Calculated properties

r2SCAN+rVV10 run on OH on hexagonal La₂O₃(0001) fluorinated to 15.0 F per nm², undissociated, 0.83 molecules/nm² (remark: one of several forms of this termination; the surface is metastable, as it has a lower form; a bond of the surface opens) finished: shortest O_ads–La_surf bond distance = 2.49 Å, largest change in oxygen-hydrogen bond length on adsorption = -0.010 Å